Crystal & System & Method & Remark & Energy to split into supported clusters of 2 and 2 atoms [eV] \\
\hline
manganese cluster containing 4 atoms, supported on aluminum(111) & lowest-energy structure found, unreacted with the surface & RPBE & the same calculation in r2SCAN+rVV10 missed its lab check; rests on an intact structure that is metastable against reacting with the surface & 0.99 \\